PET-OMat-S (machine-learned potential) gives TiCo2Zn3 (space group Cmmm) a lowest optical phonon at the zone centre (negative if imaginary) of 55.14 cm⁻¹.
PET-OMat-S+D3(BJ) (machine-learned potential) gives Hg₃Zn₃S₄Se₂ (space group P3m1) a lowest optical phonon at the zone centre (negative if imaginary) of 14.90 cm⁻¹.
PET-OMAD-S (machine-learned potential) gives Cs2YBiS4 (space group P2/m) a lowest optical phonon at the zone centre (negative if imaginary) of 43.30 cm⁻¹.
HSE06 gives HfZr₄In (space group Cmmm) a lowest optical phonon at the zone centre (negative if imaginary) of 101.0 cm⁻¹.
PET-OMat-S (machine-learned potential) predicts that Hg3Zn2S5 (space group Cm) has a lowest optical phonon at the zone centre (negative if imaginary) of 27.71 cm⁻¹.
MACE-MPA-0 (machine-learned potential) gives TiAg₂Al₅ (space group I4/mmm) a lowest optical phonon at the zone centre (negative if imaginary) of 80.16 cm⁻¹.
MACE-MPA-0 (machine-learned potential) gives Ti₄RuZn (space group P4/mmm) a lowest optical phonon at the zone centre (negative if imaginary) of 103.3 cm⁻¹.
HSE06 predicts that Au₂InBi (space group P4/mmm) has a lowest optical phonon at the zone centre (negative if imaginary) of 21.89 cm⁻¹.
SevenNet-l3i5 (machine-learned potential) predicts that MnRhGa (space group Pnma) (remark: not the ground state) has a lowest optical phonon at the zone centre (negative if imaginary) of 56.40 cm⁻¹.
HSE06 gives MgPt₆Ga (space group P4/mmm) a lowest optical phonon at the zone centre (negative if imaginary) of 72.97 cm⁻¹.
PET-OMat-S+D3(BJ) (machine-learned potential) gives InAs (space group P6₃mc) (on the lattice of InSb) a lowest optical phonon at the zone centre (negative if imaginary) of 48.13 cm⁻¹.
HSE06 gives SrNiSn₂Ge (space group I4mm) a lowest optical phonon at the zone centre (negative if imaginary) of 86.65 cm⁻¹.